Computed values

When InGaO3 [R-3] (ion: Cu, by: interstitial, directions: 1) is calculated with a search for hops corrected in HSE06 (with a learned potential, which alone relaxed some or all structures), the HSE06-calculated migration energy Em of Cu_i along the easiest route is 1.53 eV. We ran HSE06 (on a learned potential's structures, which DFT didn't relax again where its forces were small, with any size correction from that potential's own relaxations, and in HSE06's lattice) on LaLuSi2B2O10 [Pc] (ion: Cu, by: interstitial, directions: 1) and found that its HSE06-calculated migration energy Em of Cu_i along the easiest route is 3.66 eV. When Y20Zr9N32 [R32] (ion: Cu, by: interstitial, directions: 1) is calculated with HSE06 (on a learned potential's structures, which DFT didn't relax again where its forces were small, with any size correction from that potential's own relaxations, and in HSE06's lattice), the HSE06-calculated migration energy Em of Cu_i along the easiest route is 5.84 eV. When MgHfN2 [I41/amd] (ion: Cu, by: interstitial, directions: 1) is calculated with a search for hops corrected in HSE06 (with a learned potential, which alone relaxed some or all structures), the HSE06-calculated migration energy Em of Cu_i along the easiest route is 0.83 eV.